First-principles data

At the rev-vdW-DF2 level, tetragonal Ta3In in #123 (biaxially strained by +2.4% in the (100) plane, cell otherwise fixed) (remark: without LO-TO splitting) shows a highest zone-center phonon of 168 cm⁻¹.